1. RuRh2Ga3 (P4/mmm): HSE06 density of states N(E) averaged over approximately EF ± 0.4 eV 0.193 states/eV per atom
2. Si3CGe2 (Imm2, orthorhombic): r²SCAN density of states N(E) averaged over approximately EF ± 0.4 eV 0.066 states/eV per atom
3. paramontroseite VO2 (Pnma), Fe substituting for V, 1 in 8: r2SCAN+rVV10 density of states N(E) averaged over approximately EF ± 0.4 eV 0.450 states/eV per atom, spin polarization around the Fermi energy 48.35 %, total spin magnetic moment of the cell 10.92 μB, maximum site-projected spin moment 3.908 μB
4. Ta4AlS8 (F-43m), Br substituting for S (3-fold site), 3.12% Br: r²SCAN (remark: doubtful: the cells may differ in a second way, such as a distortion that only some of them made, so their differences needn't come from the stated change) density of states N(E) averaged over approximately EF ± 0.4 eV 0.267 states/eV per atom
5. ZrCu5Al7 (C2, monoclinic), neutral Al vacancy defect (VAl) (next to 7 Al, 6 Cu and 1 Zr), 26-atom cell: r²SCAN density of states N(E) averaged over approximately EF ± 0.4 eV 0.292 states/eV per atom
6. Co3In (Pm-3m, cubic): HSE06 density of states N(E) averaged over approximately EF ± 0.4 eV 0.338 states/eV per atom, spin polarization around the Fermi energy -26.70 %, maximum site-projected spin moment 1.711 μB
7. Sc2C (P-3m1), Hf substituting for Sc, 1 in 18: LDA density of states N(E) averaged over approximately EF ± 0.4 eV 0.870 states/eV per atom
8. UNCl (P4/nmm, tetragonal): PBEsol+U+SOC (remark: doubtful) density of states N(E) averaged over approximately EF ± 0.4 eV 0.004 states/eV per atom
9. V2ZnN (P63/mmc, hexagonal): PBEsol density of states N(E) averaged over approximately EF ± 0.4 eV 0.653 states/eV per atom
10. delta-AuSn (P63/mmc), Li substituting for Au, 1 in 16: r2SCAN+rVV10 (remark: doubtful) density of states N(E) averaged over approximately EF ± 0.4 eV 0.301 states/eV per atom
11. Ti2AlN (R3m, rhombohedral), substitutional Nb impurity at the Ti site (NbTi) (site 2 of 2), 1 in 14: optPBE-vdW density of states N(E) averaged over approximately EF ± 0.4 eV 0.444 states/eV per atom
12. Rh3CoNi3Al7 (P1), neutral Co-on-Ni antisite (next to 8 Al, 2 Co and 4 Rh), 28-atom cell: r2SCAN+rVV10 density of states N(E) averaged over approximately EF ± 0.4 eV 0.449 states/eV per atom